{"formula": "polar orthorhombic (Pca21) ZrO2 with Ge on 6.25% of the cation sites, with the dopants filling adjacent cation planes in turn, normal to the polar phase's b axis", "case": "stress-free, Zr30Ge2O64 cell, uniform polarization reversal with the polar and spacer layers swapping roles", "xc": "PBEsol", "remark": "not checked against measurements", "switching barrier [meV per formula unit]": 8.1, "energy of the reversed state relative to the start, with the dopants left in place [meV per formula unit]": 0.0, "spontaneous polarization (half the charge switched along c) [μC/cm²]": 44.2}
{"formula": "wurtzite InN", "sg": "P63mc", "case": "interstitial Cu", "xc": "HSE06 + a hydrogenic model with r²SCAN's band mass", "remark": "an unsure finite-size correction; a lower state may be missing; less sure for a partly filled d or f shell; this method missed its lab check", "transition level above valence band (+1/0) [eV]": 0.68, "transition level below conduction band (+1/0) [eV]": 0.00}
{"formula": "V_Ge near the interface of Si₀.₇₅Ge₀.₂₅ grown pseudomorphically on Si(001)", "case": "0.7 Å from interface 1 on the Si₀.₇₅Ge₀.₂₅ side, site with 4 Si neighbors", "xc": "HISS", "remark": "one site in one model; shallow levels aren't counted; the defect moves or rebonds away from this site; a nearby site is lower; a lower state of another sort isn't counted", "stable charge with the Fermi level at the VBM of Si0.75Ge0.25 [e]": 1, "stable charge with the Fermi level at the CBM of Si0.75Ge0.25 [e]": -2}
{"formula": "Pca2₁ Hf₀.₅Zr₀.₅O₂ with 6.25% La on cation sites, compensated by vacancies on 1.56% of O sites", "case": "(111)-oriented film, ε = +1% (biaxial), one Hf₁₅Zr₁₅La₂O₆₃ special quasirandom structure, monodomain, x1 along the long cell axis, x3 along P referenced to fluorite", "xc": "r²SCAN+rVV10", "remark": "not checked against measurements", "elastic constant C11 [GPa]": 326, "elastic constant C22 [GPa]": 357, "elastic constant C33 [GPa]": 359, "elastic constant C23 [GPa]": 118, "elastic constant C13 [GPa]": 97, "elastic constant C12 [GPa]": 122}